{"compound": "amorphous oxide of Ga and Zn in the atomic ratio 1:1", "system": "metal with the most spin at an O vacancy holding one H (charge 0; with one electron trapped on metals)", "method": "HSE06 on r²SCAN geometries", "remark": "not checked against measurements; a learned potential made the glass; this method's Ga and In couplings were 30 to 70% too small in two measured radicals; the isotropic part lacks core polarization; such forms are almost never the stable ones; some sites may ionize in a larger cell", "isotropic ⁶⁹Ga hyperfine coupling (mean over 16 sites where that is Ga) [MHz]": 2125, "isotropic ⁶⁹Ga hyperfine coupling (lowest of 16 sites where that is Ga) [MHz]": 693, "isotropic ⁶⁹Ga hyperfine coupling (highest of 16 sites where that is Ga) [MHz]": 3819, "scatter (1σ) of the isotropic ⁶⁹Ga hyperfine coupling (over 16 sites where that is Ga) [MHz]": 913}
{"compound": "low-density a-InGaZnO4 (ρ = 5.24 g/cm³)", "system": "Ga atom (neighbours O at 1.82, 1.86 and 1.94 Å; nearest metal Zn at 2.83 Å; 1.87 Å from the defect) with the most spin in its sphere at an O vacancy (charge +1; the missing O was bonded to 1 Ga and 2 Zn; nearest metals Ga at 1.9 Å, Zn at 2.3 Å, Zn at 2.3 Å, Zn at 3.1 Å and In at 3.7 Å)", "method": "r2SCAN meta-GGA", "remark": "not checked against measurements; a learned potential made the glass; this method's Ga and In couplings were 30 to 70% too small in two measured radicals; the isotropic part lacks core polarization; this form is never the stable one in HSE06", "⁶⁹Ga isotropic hyperfine coupling constant [MHz]": 2786, "gallium-69 principal hyperfine value of least magnitude [MHz]": 2713, "⁶⁹Ga hyperfine principal value (intermediate in magnitude) [MHz]": 2715, "largest-magnitude principal value of the ⁶⁹Ga hyperfine tensor [MHz]": 2931}
{"compound": "a-InGaZnO (In:Ga:Zn = 1:2:1)", "system": "Ga atom (neighbours O at 1.87, 1.87, 1.90, 1.92 and 2.17 Å; nearest metal Zn at 3.08 Å; 4.19 Å from the defect) at an O vacancy (charge +1; the missing O was bonded to 3 Ga; nearest metals Ga at 1.7 Å, Ga at 2.7 Å, Ga at 3.2 Å, Zn at 3.3 Å and Zn at 3.4 Å)", "method": "r2SCAN meta-GGA", "remark": "not checked against measurements; a learned potential made the glass; this method's Ga and In couplings were 30 to 70% too small in two measured radicals; the isotropic part lacks core polarization; this form is never the stable one in HSE06", "⁶⁹Ga isotropic hyperfine coupling constant [MHz]": 66.4, "gallium-69 principal hyperfine value of least magnitude [MHz]": 65.2, "⁶⁹Ga hyperfine principal value (intermediate in magnitude) [MHz]": 66.0, "largest-magnitude principal value of the ⁶⁹Ga hyperfine tensor [MHz]": 68.2}
{"compound": "amorphous oxide of In and Ga in the atomic ratio 1:2", "system": "Ga atom (neighbours O at 1.87, 1.90, 1.93, 1.98 and 2.02 Å; nearest metal Ga at 2.86 Å; 4.14 Å from the defect) at an O vacancy (charge +1; the missing O was bonded to 2 Ga; nearest metals Ga at 1.7 Å, Ga at 1.9 Å, Ga at 2.6 Å, In at 3.3 Å and In at 3.6 Å)", "method": "HSE06 on r²SCAN geometries", "remark": "not checked against measurements; a learned potential made the glass; this method's Ga and In couplings were 30 to 70% too small in two measured radicals; the isotropic part lacks core polarization; this form is never the stable one in HSE06", "⁶⁹Ga isotropic hyperfine coupling constant [MHz]": 35.0, "gallium-69 principal hyperfine value of least magnitude [MHz]": 32.6, "⁶⁹Ga hyperfine principal value (intermediate in magnitude) [MHz]": 32.8, "largest-magnitude principal value of the ⁶⁹Ga hyperfine tensor [MHz]": 39.6}
{"compound": "amorphous oxide of Ga and Zn in the atomic ratio 2:1", "system": "Ga atom (neighbours O at 1.84, 1.86 and 1.88 Å; nearest metal Zn at 2.62 Å; 2.4 Å from the defect) with the most spin in its sphere at an O vacancy holding one H (charge 0; as H on metal; the missing O was bonded to 2 Ga and 1 Zn; nearest metals Zn at 1.8 Å, Ga at 1.8 Å, Ga at 2.4 Å, Ga at 3.0 Å and Ga at 3.3 Å)", "method": "LAK on r²SCAN geometries", "remark": "not checked against measurements; a learned potential made the glass; the isotropic part lacks core polarization; this form is never the stable one in HSE06", "⁶⁹Ga isotropic hyperfine coupling constant [MHz]": 1760, "gallium-69 principal hyperfine value of least magnitude [MHz]": 1689, "⁶⁹Ga hyperfine principal value (intermediate in magnitude) [MHz]": 1691, "largest-magnitude principal value of the ⁶⁹Ga hyperfine tensor [MHz]": 1901}
{"compound": "Ga2O3 in the amorphous phase", "system": "Ga atom (neighbours O at 1.85, 1.86, 1.87 and 1.96 Å; nearest metal Ga at 3.03 Å; 2.27 Å from the defect) at an O vacancy (charge +1; the missing O was bonded to 3 Ga; nearest metals Ga at 1.7 Å, Ga at 2.3 Å, Ga at 3.1 Å, Ga at 3.3 Å and Ga at 3.6 Å)", "method": "LAK on r²SCAN geometries", "remark": "not checked against measurements; a learned potential made the glass; the isotropic part lacks core polarization; this form is never the stable one in HSE06", "⁶⁹Ga isotropic hyperfine coupling constant [MHz]": -34.0, "gallium-69 principal hyperfine value of least magnitude [MHz]": -23.7, "⁶⁹Ga hyperfine principal value (intermediate in magnitude) [MHz]": -38.3, "largest-magnitude principal value of the ⁶⁹Ga hyperfine tensor [MHz]": -39.9}
{"compound": "amorphous oxide of Ga and Zn in the atomic ratio 1:5", "system": "Ga atom (neighbours O at 1.85, 1.86 and 1.87 Å; nearest metal Zn at 3.05 Å; 1.67 Å from the defect) with the most spin in its sphere at an O vacancy (charge +1; the missing O was bonded to 1 Ga and 2 Zn; nearest metals Ga at 1.7 Å, Zn at 1.9 Å, Zn at 2.0 Å, Ga at 3.1 Å and Zn at 3.2 Å)", "method": "LAK on r²SCAN geometries", "remark": "not checked against measurements; a learned potential made the glass; the isotropic part lacks core polarization; this form is never the stable one in HSE06", "⁶⁹Ga isotropic hyperfine coupling constant [MHz]": 1407, "gallium-69 principal hyperfine value of least magnitude [MHz]": 1341, "⁶⁹Ga hyperfine principal value (intermediate in magnitude) [MHz]": 1343, "largest-magnitude principal value of the ⁶⁹Ga hyperfine tensor [MHz]": 1537}
{"compound": "amorphous oxide of Ga and Zn in the atomic ratio 5:1", "system": "Ga atom (neighbours O at 1.82, 1.83 and 1.89 Å; nearest metal Ga at 2.66 Å; 4.67 Å from the defect) with the most spin in its sphere at an O vacancy holding one H (charge 0; as H on metal; the missing O was bonded to 2 Ga and 2 Zn; nearest metals Zn at 1.8 Å, Ga at 1.9 Å, Zn at 2.2 Å, Ga at 2.3 Å and Ga at 3.2 Å)", "method": "HSE06 on r²SCAN geometries", "remark": "not checked against measurements; a learned potential made the glass; this method's Ga and In couplings were 30 to 70% too small in two measured radicals; the isotropic part lacks core polarization; this form is never the stable one in HSE06", "⁶⁹Ga isotropic hyperfine coupling constant [MHz]": 1617, "gallium-69 principal hyperfine value of least magnitude [MHz]": 1540, "⁶⁹Ga hyperfine principal value (intermediate in magnitude) [MHz]": 1545, "largest-magnitude principal value of the ⁶⁹Ga hyperfine tensor [MHz]": 1765}
{"compound": "amorphous oxide of In and Ga in the atomic ratio 1:5", "system": "Ga atom (neighbours O at 1.83, 1.83, 1.88 and 1.98 Å; nearest metal Ga at 2.81 Å; 2.06 Å from the defect) at an O vacancy (charge +1; the missing O was bonded to 1 In and 2 Ga; nearest metals Ga at 2.1 Å, In at 2.1 Å, Ga at 2.6 Å, Ga at 2.9 Å and Ga at 3.4 Å)", "method": "HSE06 on r²SCAN geometries", "remark": "not checked against measurements; a learned potential made the glass; it may ionize in a larger cell; this method's Ga and In couplings were 30 to 70% too small in two measured radicals; the isotropic part lacks core polarization; this form is never the stable one in HSE06", "⁶⁹Ga isotropic hyperfine coupling constant [MHz]": 405, "gallium-69 principal hyperfine value of least magnitude [MHz]": 393, "⁶⁹Ga hyperfine principal value (intermediate in magnitude) [MHz]": 395, "largest-magnitude principal value of the ⁶⁹Ga hyperfine tensor [MHz]": 428}
{"compound": "amorphous In-Ga-Zn oxide (In:Ga:Zn = 1:3:6)", "system": "Ga atom (neighbours O at 1.79, 1.84 and 1.87 Å; nearest metal Ga at 2.62 Å; 2.55 Å from the defect) with the most spin in its sphere at an O vacancy (charge +1; the missing O was bonded to 1 Ga and 3 Zn; nearest metals Zn at 2.1 Å, Zn at 2.2 Å, Zn at 2.5 Å, Ga at 2.5 Å and Ga at 3.1 Å)", "method": "HSE06 on r²SCAN geometries", "remark": "not checked against measurements; a learned potential made the glass; this method's Ga and In couplings were 30 to 70% too small in two measured radicals; the isotropic part lacks core polarization; this form is never the stable one in HSE06", "⁶⁹Ga isotropic hyperfine coupling constant [MHz]": 1034, "gallium-69 principal hyperfine value of least magnitude [MHz]": 956, "⁶⁹Ga hyperfine principal value (intermediate in magnitude) [MHz]": 962, "largest-magnitude principal value of the ⁶⁹Ga hyperfine tensor [MHz]": 1183}
{"compound": "a-InGaZnO (In:Ga:Zn = 1:4:1)", "system": "Ga atom (neighbours O at 1.91, 1.92, 1.94, 1.99, 2.11 and 2.26 Å; nearest metal Ga at 3.08 Å; 4.85 Å from the defect) at an O vacancy (charge +1; the missing O was bonded to 1 In, 2 Ga and 1 Zn; nearest metals Ga at 1.7 Å, Zn at 2.0 Å, Ga at 2.3 Å, In at 2.4 Å and Ga at 3.5 Å)", "method": "HSE06 on r²SCAN geometries", "remark": "not checked against measurements; a learned potential made the glass; this method's Ga and In couplings were 30 to 70% too small in two measured radicals; the isotropic part lacks core polarization; this form is never the stable one in HSE06", "⁶⁹Ga isotropic hyperfine coupling constant [MHz]": 37.6, "gallium-69 principal hyperfine value of least magnitude [MHz]": 36.0, "⁶⁹Ga hyperfine principal value (intermediate in magnitude) [MHz]": 36.3, "largest-magnitude principal value of the ⁶⁹Ga hyperfine tensor [MHz]": 40.3}
{"compound": "amorphous In-Ga oxide (In:Ga = 1:1)", "system": "Ga atom (neighbours O at 1.84, 1.95, 2.02 and 2.06 Å; nearest metal Ga at 2.73 Å; 1.74 Å from the defect) with the most spin in its sphere at an O vacancy (charge +1; the missing O was bonded to 1 In and 2 Ga; nearest metals Ga at 1.7 Å, Ga at 1.8 Å, In at 2.5 Å, In at 3.5 Å and In at 3.8 Å)", "method": "HSE06 on r²SCAN geometries", "remark": "not checked against measurements; a learned potential made the glass; this method's Ga and In couplings were 30 to 70% too small in two measured radicals; the isotropic part lacks core polarization; this form is never the stable one in HSE06", "⁶⁹Ga isotropic hyperfine coupling constant [MHz]": 1375, "gallium-69 principal hyperfine value of least magnitude [MHz]": 1317, "⁶⁹Ga hyperfine principal value (intermediate in magnitude) [MHz]": 1318, "largest-magnitude principal value of the ⁶⁹Ga hyperfine tensor [MHz]": 1489}